DFT results

When Hg₃PCl₃ [P3̄m1, #164] is calculated with r2SCAN+rVV10, the avg. Bader vol. (Hg) is 24.4 Å³, the avg. Bader vol. (P) is 20.9 Å³ and the avg. Bader vol. (Cl) is 28.0 Å³.
We ran r²SCAN on Ti₁₂Zn₃Ga [P4/mmm, #123] and found that its avg. Bader vol. (Ti) is 14.2 Å³, its avg. Bader vol. (Zn) is 21.6 Å³ and its avg. Bader vol. (Ga) is 22.9 Å³.
We ran r2SCAN+rVV10 on Y5AlBi2 [Pbam] and found that its avg. Bader vol. (Y) is 20.6 Å³, its avg. Bader vol. (Al) is 39.3 Å³ and its avg. Bader vol. (Bi) is 44.0 Å³.
We ran r²SCAN on CuAg₈Zn₂ [C2/m, #12] and found that its avg. Bader vol. (Cu) is 13.5 Å³, its avg. Bader vol. (Ag) is 17.2 Å³ and its avg. Bader vol. (Zn) is 13.6 Å³.
We ran r2SCAN+rVV10 on AgPdTe₄ [P2/m, #10] and found that its avg. Bader vol. (Ag) is 19.9 Å³, its avg. Bader vol. (Pd) is 18.5 Å³ and its avg. Bader vol. (Te) is 28.7 Å³.
We ran r2SCAN+rVV10 on LiTi₃Se₆ [P3̄m1, #164] and found that its avg. Bader vol. (Li) is 3.5 Å³, its avg. Bader vol. (Ti) is 9.7 Å³ and its avg. Bader vol. (Se) is 28.8 Å³.
When Rb₂TlInF₆ [R3̄, #148] is calculated with r²SCAN, the avg. Bader vol. (Rb) is 27.4 Å³, the avg. Bader vol. (Tl) is 29.1 Å³, the avg. Bader vol. (In) is 11.2 Å³ and the avg. Bader vol. (F) is 17.2 Å³.
When ordered Sr₀.₅Ca₀.₅Te [P4/mmm, #123] is calculated with r2SCAN+rVV10, the avg. Bader vol. (Sr) is 19.7 Å³, the avg. Bader vol. (Ca) is 15.6 Å³ and the avg. Bader vol. (Te) is 51.6 Å³.
We ran r²SCAN on HfPd₆Sn [P4/mmm, #123] and found that its avg. Bader vol. (Hf) is 12.3 Å³, its avg. Bader vol. (Pd) is 16.5 Å³ and its avg. Bader vol. (Sn) is 15.8 Å³.
When La₈Zn [I4/mmm, #139] is calculated with r²SCAN, the avg. Bader vol. (La) is 34.0 Å³ and the avg. Bader vol. (Zn) is 32.1 Å³.
We ran r²SCAN on BaCu2Ga [Pmmn] and found that its avg. Bader vol. (Ba) is 30.2 Å³, its avg. Bader vol. (Cu) is 18.3 Å³ and its avg. Bader vol. (Ga) is 22.9 Å³.
We ran r²SCAN on La2Sc2O5 [Imma] and found that its avg. Bader vol. (La) is 20.4 Å³, its avg. Bader vol. (Sc) is 11.4 Å³ and its avg. Bader vol. (O) is 13.5 Å³.